bare Rh(111) slab, surface Rh atom (bonded to 9 Rh, and to O of the adsorbate; 0.1 Å above the adsorbate-free surface's top heavy atom; one of 3 alike) beside intact adsorbed Ti(OMe)4, adsorption density 1.01 nm⁻² by r²SCAN ΔSCF on r²SCAN+rVV10 geometries (remark: its lab check passed, but had no case like this) -> Rh 3d5/2 binding energy (referenced to the Fermi level, calibrated to one measured line) 307.13 eV, Rh 3d5/2 binding energy shift relative to the substrate peak -0.09 eV, initial-state component of the Rh 3d5/2 binding energy shift with respect to the substrate line -0.19 eV, relaxation contribution to the Rh 3d5/2 chemical shift with respect to the substrate peak 0.10 eV